When H diffusion along the symmetric tilt grain boundary of hcp Ti with boundary plane (11-21) and tilt axis [1-100] is calculated with RPBE (remark: the same calculation in r2SCAN missed its lab check), the E_seg relative to the most stable bulk Ti site (negative = bound) is 0.50 eV.